Task: estimate the revPBE result for ordered Hf₀.₂Zr₀.₈N (I4/m, No. 87) (+2.4% equibiaxial strain in (100)).
Answer: calculated VBM–CBM gap 0.00 eV

Q: What does LDA give for ordered W₀.₅Mo₀.₅Te₂ (P6̄m2, No. 187) (remark: doubtful: it includes the strain energy of another functional's geometry)?
A: The formation energy is -0.19 eV per atom.